First-principles data

Compound; Symmetry; Theory; Theoretical gap of one spin [eV]
Ba2MnS4; Pnma, No. 62; HSE06; 3.03